tetragonal SnZrSr2O6 in I4/m
functional: AM05
remark: doubtful: it includes the strain energy of another functional's geometry
energy per atom referenced to the P4/mbm structure: -9.88 meV atom⁻¹